gas-phase reaction Si(OCH3)3(CH2CH2CH3) + cyclo[NHSiH2NHSiH2] → Si(OCH3)2(CH2CH2CH3)(NHSiH2NHSiH2OCH3), second reactant: a molecular model of a silazane ring of two Si; surface modeled: silicon nitride
functional: ωB97M-V//ωB97X-D3(BJ)
remark: not checked against measurements; a structure keeps a stray imaginary mode; a lower saddle may exist
transition-state enthalpy at 298 K (relative to the separated reactants, singlet path, step 2 of 2): 10.4 kJ/mol

interstitially incorporated Ir in amorphous TiO2, charge +3, mean over cells
functional: r²SCAN+rVV10 on r²SCAN geometries
remark: not checked against measurements; a learned potential made the glass
barrier to migrate 10 Å from its lowest site: 3.29 eV